Simulation summary

| compound | space group | case | theory | remark | magnetic moment per atom [μ_B/atom] | observed |
|---|---|---|---|---|---|---|
| rhombohedral TiNbCo4Al2 | R-3m | - | DFT (PBEsol) | - | 0.4 | - |
| Ni2AuAg | C2/m | spins ferromagnetic | DFT (PBEsol) | - | 0.2 | - |
| cubic CeCuBi | F-43m | - | r2SCAN meta-GGA | - | 0.3 | - |
| trigonal MnVBiSb | P3m1 | 2 GPa | revTPSS | - | 1.1 | - |
| tetragonal CrAsO4 (chromium(III) arsenate) | I-4 | lattice fixed to that of AlAsO4 | HSE03 | - | 0.5 | - |
| trigonal Sr2VSnS6 | P-3m1 | 3 GPa | DFT (PBEsol) | - | 0.1 | - |
| orthorhombic SrVSn2Si2 | Amm2 | lattice fixed to that of SrTiSn2Si2 | DFT (PBEsol) | - | 0.4 | - |
| Mn2VSbTe5 | - | freestanding sheet, in-plane ε_xx = ε_yy = +3% | DFT (PBE) | - | 1.3 | - |
| rhombohedral Zr3Fe8Al | R3m | - | DFT (PBE) | - | 1.0 | - |
| monoclinic K2MnFeF8 | P2_1/c | - | PBE+U | - | 0.1 | - |
| B2 GdCd | - | lattice fixed to that of CaCd | DFT (PBE) | - | 3.8 | - |
| monoclinic Cd2FeGaO5 | Cc | - | PBE+U | - | 0.0 | - |
| CoFe | Cmmm | - | WC | - | 2.1 | CoFe (Pm-3m): saturation moment per atom = 2.4 μB (nearly complete atomic order) |
| tetragonal BaMnSb2 | I4/mmm | 1.5 GPa | DFT (PBE) | - | 0.0 | - |
| hexagonal close-packed nickel | - | - | r2SCAN meta-GGA | doubtful | 0.8 | Ni (Fm-3m): saturation moment per atom = 0.606 μB (at absolute zero) |
| LaVGe4 | F222 | - | WC | - | 0.1 | - |